Simulation summary

| Formula | Symmetry | Theory | Result |
|---|---|---|---|
| MgHgTe2 | I-42d | r2SCAN+rVV10 | formation energy from the elements -0.58 eV per atom |
| Ir2 Os3 Ta3 Zr2 | No. 71 | GGA-PBE | volume 17.3 Å^3/atom |